Calculated properties

* CsGd₂CuSe₃S in Cmcm: r²SCAN+rVV10 magnetic moment 0.00 Bohr magnetons per atom
* YCuSe2 in C2/m: r²SCAN + spin-orbit coupling SOC-induced split-off energy of the valence band 0.21 eV, spin-splitting energy ΔE (VB) 0.00 meV, valence-band spin-splitting strength αv 0.00 eV Å, conduction band spin-splitting energy 0.00 meV, spin-splitting parameter α of the conduction band 0.00 eV Å
* InSbO₃ in R-3: r²SCAN+rVV10 shifted to the HSE06 gap n(E ⊥ c) at 589 nm 2.09, refractive index for 589 nm light polarised parallel to the c-axis 1.97
* La₆Ge₂AsTe₃ in C2/m: r²SCAN+rVV10 mean Bader atomic volume of lanthanum 24.1 Å^3, mean Bader atomic volume of germanium 37.6 Å^3, mean Bader atomic volume of arsenic 36.6 Å^3, mean Bader atomic volume of tellurium 43.1 Å^3